DFT results

When the (110) facet of chalcopyrite CdGeP₂ [I-42d] (4.0 Å thick layer) is calculated with r2SCAN (remark: doubtful: it includes the strain energy of another functional's geometry), the surface formation energy is 0.60 J/m2.
We ran PBE on the (0001) facet of corundum-type In₂O₃ (4.9 Å thick layer) and found that its surface formation energy is 1.07 J/m2.
We ran PBE on the (11-20) facet of rhombohedral calcium thallium scandium nitride CaTlScN₂ [R3m] (3.4 Å thick layer) (remark: doubtful: it includes the strain energy of another functional's geometry) and found that its surface formation energy is 1.04 J/m2.
We ran EAM (force field) on the (10-11) surface of Ag [R-3m] (9.8 Å film) and found that its surface formation energy is 0.65 J/m2. Experimentally, Ag (Fm-3m) has a mean surface energy of 1.14 J/m² (crystal-vapour).
When the (11-20) facet of hexagonal titanium niobium nitride TiNbN₂ [P-6m2] (8.7 Å thick layer) is calculated with PBEsol, the surface formation energy is 2.91 J/m2.
When the (100) facet of monoclinic Pb₅Se₄Te [C2/m] (12.6 Å thick layer) is calculated with WC (remark: doubtful: it includes the strain energy of another functional's geometry), the surface formation energy is 0.49 J/m2.
We ran PBEsol on the (101) facet of C16 NiZr₂ [I4/mcm] (6.0 Å thick layer) and found that its surface formation energy is 1.97 J/m2.
When the (0001) facet of hcp Cu (4.1 Å thick layer) is calculated with MEAM (force field), the surface formation energy is 1.13 J/m2. Experimentally, Cu (Fm-3m) has a mean surface energy of 1.65 J/m².
We ran PBE on the (110) facet of rock salt PbSe [Fm-3m] (13.2 Å thick layer) and found that its surface formation energy is 0.29 J/m2.
When the (11-20) facet of hexagonal zirconium tantalum nitride ZrTaN₂ [P-6m2] (9.2 Å thick layer) is calculated with PET-OMAD-S (machine-learned potential), the surface formation energy is 2.58 J/m2.
We ran PBEsol on the (001) surface of pyrite-type SnO2 [Pa-3] (7.8 Å film) and found that its surface formation energy is 1.60 J/m2.
We ran r2SCAN on the (010) facet of monoclinic mercury phosphide HgP₄ [P2₁/c] (7.8 Å thick layer) and found that its surface formation energy is 0.76 J/m2.
We ran PBEsol on the (10-10) surface of ZrN [P63/mmc] (5.5 Å film) and found that its surface formation energy is 1.65 J/m2.
We ran SevenNet-0+D3(BJ) (machine-learned potential) on the (010) facet of β-NNbO (7.5 Å thick layer) and found that its surface formation energy is 2.55 J/m2.
We ran PBEsol on the (100) facet of t-HfO₂ (8.9 Å thick layer) and found that its surface formation energy is 1.62 J/m2.
We ran PBEsol on the (100) facet of tetragonal CuAuSn intermetallic [I4/mmm] (8.1 Å thick layer) and found that its surface formation energy is 0.95 J/m2.